compound  symmetry  case  method  result
triclinic SrZrP$_2$O$_8$  P-1  $\mathrm{H_{O}}$ defect (site 7 of 8), 1 out of 32  DFT-r2SCAN  M$_{tot}$ per cell 1 Bohr magnetons; maximum atom-resolved spin moment 0.375 Bohr magnetons
hexagonal VCoSi  P6$_3$mc  -  DFT-r2SCAN  ΔE$_f$ -0.47 eV atom⁻¹